* tellurium disulfide (space group C2, No. 5): r²SCAN+D3(BJ) (remark: doubtful: it relaxed to a cell whose proportions differ from the given one's by over 8%) average electron effective mass 0.78 m_e
* Al3InBAs5 (space group R3m, No. 160): HISS average electron effective mass 0.13 m_e
* Hf3Ca2O8 (space group C2/m, No. 12): PBEsol average electron effective mass 0.94 m_e
* Bi5SbS4Te5 (space group Cm), sheet, 2 layers: HSE06+D3(BJ) average electron effective mass 0.13 m_e
* HfTeHI (space group R3m, No. 160): HSE06+D3(BJ) average electron effective mass 0.49 m_e
* magnesium diiodide (space group R-3m, No. 166), two-dimensional structure, 3 layers: HISS average electron effective mass 0.37 m_e
* MnBa2B2O6 (space group C2/m, No. 12): HISS (remark: not the ground state) average electron effective mass 0.87 m_e
* strontium acetylide (space group C2/m, No. 12): BEEF-vdW average electron effective mass 0.56 m_e
* β-tellurium(I) iodide (space group C2/m, No. 12), two-dimensional structure, 1 layer: LDA average electron effective mass 0.32 m_e
* InGaF6 (space group R-3): LDA average electron effective mass 0.49 m_e
* Be4Sn4P6BiSb (space group P1): optB86b-vdW (remark: doubtful: the gap is so narrow that the bands may be inverted) average electron effective mass 0.39 m_e
* AgYS2 (space group C2/m, No. 12): TASK average electron effective mass 0.84 m_e
* Rb2BaCd2SeS3 (space group Cm): r2SCAN average electron effective mass 0.30 m_e
* WMnGa2O8 (space group Cmmm, No. 65): EV93 average electron effective mass 0.51 m_e
* CaBaLi2P2 (space group P-3m1, No. 164): LDA average electron effective mass 0.46 m_e
* Cu2Ca4S3O3 (space group C2, No. 5): r2SCAN (remark: doubtful: the gap is so narrow that the bands may be inverted) average electron effective mass 0.46 m_e